Calculated properties

With PBE, we obtain for β-Ti a ρ_calc of 4.603 g/cm³, an average nearest-neighbor distance of 2.820 Å, a cell length a of 3.256 Å and a mean bond length between the Ti site and its 8 nearest neighbours of 2.820 Å. In experiments on it, the density is 4.35 g/cm³ (β (bcc)) and a = 3.33 Å (β, bcc, phase stable above 900 C).
Calculations on Ge1 O2 Sn1 (space group #99) with rVV10 yield a ρ_calc of 5.518 g/cm³, an average nearest-neighbor distance of 2.161 Å, a cell length a of 3.773 Å, a unit cell dimension c of 4.721 Å and a mean bond length between the Ge site and its 4 nearest neighbours of 2.133 Å.
With PBE, we obtain for Hg1 O6 Sn2 Zn1 (space group #146) a ρ_calc of 7.687 g/cm³, an average nearest-neighbor distance of 2.098 Å, a cell length a of 5.523 Å, a unit cell dimension c of 14.70 Å and a mean bond length between the Hg site and its 6 nearest neighbours of 2.483 Å.
Calculations on WGe2SiO8 (space group Cmm2) with PBEsol yield a ρ_calc of 6.936 g/cm³, an average nearest-neighbor distance of 1.852 Å, a cell length a of 6.196 Å, a unit-cell edge length b of 6.271 Å, a unit cell dimension c of 5.980 Å and a mean bond length between the W site and its 6 nearest neighbours of 1.962 Å.
Calculations on As4 K3 Li6 Na3 (space group #8) with PBEsol yield a ρ_calc of 2.118 g/cm³, an average nearest-neighbor distance of 2.735 Å, a cell length a of 14.79 Å, a unit-cell edge length b of 5.584 Å, a unit cell dimension c of 10.31 Å and an angle between the a and c axes of the conventional cell of 103.7 degrees.
Calculations on Ga4 In1 P5 (space group #119) with PBEsol yield a ρ_calc of 4.319 g/cm³, an average nearest-neighbor distance of 2.378 Å, a cell length a of 3.901 Å, a unit cell dimension c of 27.72 Å and a mean bond length between the P site and its 4 nearest neighbours of 2.394 Å.
With PBEsol, we obtain for Cd5 O6 Zn1 (space group #8) a ρ_calc of 6.907 g/cm³, an average nearest-neighbor distance of 2.159 Å, a cell length a of 11.45 Å, a unit-cell edge length b of 3.764 Å, a unit cell dimension c of 8.072 Å and an angle between the a and c axes of the conventional cell of 90.43 degrees.
With PBE, we obtain for L10 FePd (space group #123) a ρ_calc of 9.740 g/cm³, an average nearest-neighbor distance of 2.687 Å, a cell length a of 2.709 Å, a unit cell dimension c of 3.770 Å and a mean bond length between the Pd site and its 12 nearest neighbours of 2.695 Å. Experimentally, it has a = 2.73, c = 3.73 Å (L1_0, small primitive tetragonal cell).
Calculations on Co5 Fe2 Mn1 Pd4 (space group #25) with PBEsol yield a ρ_calc of 10.03 g/cm³, an average nearest-neighbor distance of 2.512 Å, a cell length a of 3.699 Å, a unit-cell edge length b of 3.707 Å, a unit cell dimension c of 10.71 Å and a mean bond length between the Co site and its 12 nearest neighbours of 2.554 Å.
Calculations on rock-salt BiSe with PBE+D3(BJ) yield a ρ_calc of 8.522 g/cm³, an average nearest-neighbor distance of 3.038 Å, a cell length a of 6.077 Å and a minimum Bi–neighbor distance d_min of 3.038 Å. When it is measured, a = 5.99 Å (halite, 298 K). When BiSe (P-3m1) is measured, the density is 7.98 g/cm³.
Calculations on O1 Sn6 (space group #162) with PBEsol yield a ρ_calc of 7.331 g/cm³, an average nearest-neighbor distance of 2.462 Å, a cell length a of 6.078 Å, a unit cell dimension c of 5.156 Å and an average Sn-site bond length (first coordination sphere) of 2.462 Å.
With PBEsol, we obtain for Co2 Hf1 W1 (space group #123) a ρ_calc of 14.54 g/cm³, an average nearest-neighbor distance of 2.611 Å, a cell length a of 2.788 Å, a unit cell dimension c of 7.055 Å and a mean bond length between the Co site and its 14 nearest neighbours of 2.813 Å.